Computed values

DFT-r2SCAN predicts that a sheet of ordered MoSe0.5S1.5 has a hole eff. mass (directional harmonic avg.) of 0.577 mₑ.
DFT-PBEsol gives Y2GeSiO7 [Cm] (remark: doubtful) a hole eff. mass (directional harmonic avg.) of 2.988 mₑ.
SCAN predicts that MgCdZn2Si2O8 [C2] (remark: doubtful) has a hole eff. mass (directional harmonic avg.) of 2.810 mₑ.
DFT-r2SCAN predicts that ScInBi2O6 [R3] (+4.5% [0001]/[11-20] shear strain) (remark: doubtful) has a hole eff. mass (directional harmonic avg.) of 3.106 mₑ.
PBE+D3 gives LiAgCl2 [R-3m] (remark: doubtful) a hole eff. mass (directional harmonic avg.) of 2.248 mₑ.
RPBE predicts that B2NP [R3m] (remark: doubtful: the gap is so narrow that the bands may be inverted) has a hole eff. mass (directional harmonic avg.) of 0.296 mₑ.
r²SCAN+D3(BJ) predicts that LiBGeO4 [I-4] ((001) plane strained biaxially by +1.2%) (remark: doubtful) has a hole eff. mass (directional harmonic avg.) of 4.233 mₑ.
optB86b-vdW gives SnSiO4 [P21] (on the lattice of GeSiO4) (remark: doubtful) a hole eff. mass (directional harmonic avg.) of 2.832 mₑ.
r²SCAN+rVV10 gives ScVAs2Cl2 [Pm] (remark: doubtful) a hole eff. mass (directional harmonic avg.) of 1.306 mₑ.
MS2 predicts that LiInTe2 [P-4m2] has a hole eff. mass (directional harmonic avg.) of 0.361 mₑ.
DFT-PBE predicts that Li6SiWO8 [Pm] (remark: doubtful) has a hole eff. mass (directional harmonic avg.) of 6.364 mₑ.
vdW-DF-cx predicts that ReO3-type WO3 (uniaxial strain ε = -1.5% along [001]) (remark: doubtful) has a hole eff. mass (directional harmonic avg.) of 1.633 mₑ.
LAK gives ordered In0.75Al0.25N [Pm] ((001) plane strained biaxially by -3%) a hole eff. mass (directional harmonic avg.) of 0.384 mₑ.
DFT-PBEsol gives Zr3Si3N8 [R3] ((0001) plane strained biaxially by +2.4%) a hole eff. mass (directional harmonic avg.) of 2.068 mₑ, an energy relative to the unstrained structure of 11.13 meV/atom and a mean biaxial stress (tension positive) of 6.286 GPa.
RPBE gives ScLuO3 [P-3m1] a hole eff. mass (directional harmonic avg.) of 0.874 mₑ.
DFT-PBE gives CsInS3 [P2_1/c] a hole eff. mass (directional harmonic avg.) of 1.861 mₑ.
DFT (LDA) gives In3P2As [Cm] (remark: doubtful: the gap is so narrow that the bands may be inverted) a hole eff. mass (directional harmonic avg.) of 0.064 mₑ.
PBE+D3(BJ) predicts that Mo4SSe7 [P3m1] has a hole eff. mass (directional harmonic avg.) of 1.079 mₑ.
r²SCAN+D3(BJ) gives AgPO3 [Fd-3m] (remark: doubtful) a hole eff. mass (directional harmonic avg.) of 1.640 mₑ.
BLYP predicts that LuYO3 [P3m1] has a hole eff. mass (directional harmonic avg.) of 0.904 mₑ.
DFT-PBE gives Sn2Ge2SeS2Te [P1] a hole eff. mass (directional harmonic avg.) of 0.706 mₑ.
DFT-PBE gives SnCdO2 [P4mm] (1.5 GPa) a hole eff. mass (directional harmonic avg.) of 0.702 mₑ.
LDA+U predicts that Sr2TiSnO6 [I4/m] (remark: doubtful) has a hole eff. mass (directional harmonic avg.) of 1.924 mₑ.
DFT-PBEsol predicts that ZrGeO4 [I-4m2] (remark: doubtful) has a hole eff. mass (directional harmonic avg.) of 5.960 mₑ.